r2SCAN predicts that the (130) surface of AlPO4 in I-4 has a specific surface energy of 0.45 J/m2. r2SCAN predicts that the CdPo (110) surface in F4̄3m has a specific surface energy of 0.21 J/m2. r2SCAN predicts that the CaZn₂P₂ (011̄1) surface in P3̄m1 has a specific surface energy of 0.55 J/m2. r2SCAN gives the Fe₃Ir₅B₂ (210) surface in P4/mbm a specific surface energy of 2.23 J/m2. r2SCAN+U gives the MnFeF₅ (112̄) surface in C2/c a specific surface energy of 0.40 J/m2. r2SCAN gives the (112) surface of Cs4(OCN)Cl3 in I4mm a specific surface energy of 0.15 J/m2. r2SCAN predicts that the FeIr₃ (112̄0) surface in P6₃/mmc has a specific surface energy of 2.78 J/m2. r2SCAN predicts that the PbZr₂O₂ (102) surface in I4/mmm has a specific surface energy of 1.02 J/m2. r2SCAN+rVV10 gives the (001) surface of TaNb3V2Se16S2 in Pm a specific surface energy of 0.31 J/m2. r2SCAN gives the (20-21) surface of Nb3Mn3BeSi2 in P-62m a specific surface energy of 2.43 J/m2. r2SCAN predicts that the (101) surface of CaNb3O6 in Immm has a specific surface energy of 0.67 J/m2. r2SCAN gives the (01-12) surface of ScTi4Mn2 in R-3m a specific surface energy of 1.78 J/m2. r2SCAN predicts that the (10-10) surface of Be7BO7N in P3m1 (remark: may be polar) has a specific surface energy of 1.73 J/m2. r2SCAN+U predicts that the CrWF₆ (101̄4) surface in R32 (remark: may be polar) has a specific surface energy of 0.89 J/m2. r2SCAN predicts that the Y₆FeNi (031) surface in P2₁/m has a specific surface energy of 1.02 J/m2. r2SCAN predicts that the (041) surface of LaThCo4B4 in Cmmm (no spin) has a specific surface energy of 2.08 J/m2. r2SCAN predicts that the TiMnH (001) surface in P4/nmm has a specific surface energy of 1.65 J/m2. r2SCAN gives the Mn₄OsIr₂Ga (113) surface in P4/mmm a specific surface energy of 2.14 J/m2. r2SCAN gives the Fe₁₁Co₂Pt₃ (210) surface in Pm3̄m a specific surface energy of 2.42 J/m2. r2SCAN predicts that the Nb₂O₃ (213̄4) surface in R3̄ has a specific surface energy of 1.33 J/m2. r2SCAN gives the (102) surface of Mg2TaN3 in Fddd a specific surface energy of 1.50 J/m2. r2SCAN predicts that the ScMgCu₄ (100) surface in F4̄3m has a specific surface energy of 1.62 J/m2. r2SCAN gives the Ti₂V₃N₅ (403̄) surface in C2/m a specific surface energy of 1.50 J/m2. r2SCAN gives the La₃MnFe₂C₆ (131) surface in Amm2 a specific surface energy of 1.28 J/m2.